Simulation summary

crystal & system & functional & remark & infrared intensity per cell for polarization perpendicular to the surface [km/mol] \\
\hline
α-cristobalite SiO2(101) with a single-silanol density of 4.9 nm⁻² & band of the C-C stretch of CH3 bonded to C (one mode per cell) at the reacting site after the step O-MoCl4* + BEt3 → O-MoEtCl3* + BEt2Cl (earlier: MoCl5 binds at O-H and loses Cl as HCl), lateral cell size 1.6 nm² & r2SCAN+rVV10 & not checked against measurements; the product may have lower forms & 2.3 \\